Within rev-vdW-DF2, the band of the rock of CH3 bonded to N (mixed with the rock of CH3 bonded to C; rock of CH2 bonded to C and N; the lower in wavenumber of 2 such; 4 modes per cell) at the reacting site before the step (O)2Hf(NEtMe)2* + H2O → (O)2Hf(NEtMe)(OH)* + HNEtMe (earlier: Hf(NEtMe)4 binds at O-H and loses NEtMe as HNEtMe, then the grafted group loses NEtMe as HNEtMe to another O-H) on a-SiO2 (4.1 OH/nm²) (1.5 nm² per periodic cell) (remark: such values missed their lab check in r2SCAN+rVV10; one small patch, and a learned potential made the glass) is found to have an intensity-weighted mean harmonic frequency of 1104 cm^-1.